BEEF-vdW predicts that In₂HgPt₃ in No. 123 ((001)-plane biaxial strain: +3%) (remark: doubtful: it relaxed to a cell whose proportions differ from the given one's by over 8%) has a density of states within about 0.2 eV of the Fermi level of 0.416 states/eV per atom, an energy relative to the unstrained cell of -1.640 meV/atom and a mean in-plane stress, positive in tension of -0.439 GPa.

GGA-PBEsol gives SnPd₂SrP in No. 107 a density of states within about 0.2 eV of the Fermi level of 0.448 states/eV per atom.

DFT-LDA gives PtCoAs in No. 129 a density of states within about 0.2 eV of the Fermi level of 0.281 states/eV per atom.

vdW-DF2 predicts that silver oxide (Ag₂O) in No. 166 ((0001)-plane biaxial strain: +3.6%) has a density of states within about 0.2 eV of the Fermi level of 0.711 states/eV per atom, an energy relative to the unstrained cell of 4.509 meV/atom and a mean in-plane stress, positive in tension of 1.387 GPa.